DFT results

TiSSe (R3m, No. 160) by PBE+D3(BJ) -> density 4.447 g/cm3, mean distance to the closest neighbouring atom 2.469 angstrom, a 3.375 angstrom, unit-cell parameter c 18.05 angstrom, average Ti-site bond length (6 nearest neighbors) 2.496 angstrom
In5AlN6 (Cm, No. 8) by PBEsol -> density 6.543 g/cm3, mean distance to the closest neighbouring atom 2.061 angstrom, a 12.72 angstrom, unit-cell edge length b 3.449 angstrom, unit-cell parameter c 8.199 angstrom, cell angle beta (conventional cell) 104.9 degrees
Ba2LaTi3O9 (P-3m1, No. 164) by LDA -> density 6.416 g/cm3, mean distance to the closest neighbouring atom 2.120 angstrom, a 5.561 angstrom, unit-cell parameter c 6.776 angstrom, average Ti-site bond length (6 nearest neighbors) 1.964 angstrom
SrMgCuP2 (P3m1, No. 156) by PBEsol -> density 3.851 g/cm3, mean distance to the closest neighbouring atom 2.578 angstrom, a 4.062 angstrom, unit-cell parameter c 7.164 angstrom, average P-site bond length (4 nearest neighbors) 2.480 angstrom